First-principles data

Cs2RbCoO3 (space group P213) was studied in PBE+U, where its atomic volume equals 27 A^3/atom.
AuScO2 (space group P4/mmm) (on the lattice of AuAlO2) was studied in rVV10, where its DOS within ~0.2 eV of EF equals 0.535 states/eV per atom and its mean Fermi velocity ⟨vF⟩ equals 2.388 10⁵ m/s.
MoWN2 (space group P-6m2, #187) was studied in DFT-PBEsol, where its formation energy equals -0.4 eV per atom.
InS (space group I4/mcm) (+1.5% uniaxial strain along [001]) was studied in HSE06@PBE, where its computed Eg^dir equals 0.834 eV. When unstrained InS (β, orthorhombic) is measured, the smallest direct gap is 2.58 eV.
Within MACE-MPA-0 (machine-learned potential), Bi2RuLaO6 (space group R3, #146) is found to have a G_Hill of 17.03 GPa, a polycrystalline Young's modulus (Hill) of 48.08 GPa, a stiffness matrix element C11 of 121.2 GPa, a stiffness matrix element C12 of 100.4 GPa, a stiffness matrix element C13 of 68.67 GPa and a stiffness matrix element C33 of 108.8 GPa.
In4TeSe2S (space group Fmm2, #42) was studied in PET-OMAD-S (machine-learned potential), where its formation energy equals -0.4 eV per atom.
Pt3Pd2Ge2Si3 (space group Cmmm, #65) was studied in DFT-PBE, where its computed band-gap energy equals 0.0 eV.
MoCo2 (space group Fd-3m, #227) was studied in EAM (force field), where its bulk modulus B0 equals 176 GPa.
Within DFT-PBEsol, LaYO3 (space group P3m1) (at 2.5 GPa) is found to have a low-frequency dielectric constant of 21. In experiments on LaYO3 (Pnma), the static permittivity is 29 (film, La2O3 and Y2O3 combined 1:1).
HfSSe (space group P3m1, #156) (biaxial ε∥ = -0.5%, (0001) plane) was studied in DFT (LDA), where its atomic volume equals 21 A^3/atom.
HgS (space group P3221, #154) was studied in GW (G0W0 from PBE), where its computed band-gap energy equals 3.0 eV. Experiment gives it a band gap of 2.0 eV (hexagonal, 300 K).
Al2CS (space group R3m) (-2.4% biaxial strain in the (0001) plane) was studied in DFT-PBE, where its (0001) out-of-plane strain equals 1.009 %.